Simulation summary

Q: What does r2SCAN+rVV10 give for C9H18N2O3S in P2_1?
A: The CBM effective mass is 20.00 m_0.

Task: estimate the r2SCAN+rVV10 result for Rb2VSeS2 in C2/m.
Answer: CBM effective mass 2.70 m_0

Q: What does r2SCAN+rVV10 give for Y7C2NI12 in P-1?
A: The CBM effective mass is 1.90 m_0.

Q: What does r2SCAN+rVV10 give for In2LiCsBr8 in R32?
A: The CBM effective mass is 0.50 m_0.